Simulation summary

Q: What does DFT-LDA give for Li/Ga co-doped rocksalt ZnO with 25% Li and 25% Ga on the cation sites (zero pressure, one Zn₂₄Li₁₂Ga₁₂O₄₈ SQS) (remark: the same calculation in HSE06 missed its lab check)?
A: The calculated band gap (counting any defect levels) is 1.83 eV.